Simulation summary

* amorphous InGaZnO4 (cooled at 270 K/ps), Zn atom (bonded to 3 O; 3.17 Å from the defect) at an O vacancy holding one H (charge +1; as H on metal; the missing O was bonded to 1 In, 1 Ga and 1 Zn; nearest metals Ga at 1.8 Å, Zn at 1.9 Å, In at 2.2 Å, Zn at 3.2 Å and Ga at 3.2 Å): r²SCAN (remark: such values missed their lab check; a learned potential made the glass) zinc-67 quadrupolar coupling C_Q 46.4 MHz, EFG tensor asymmetry 0.41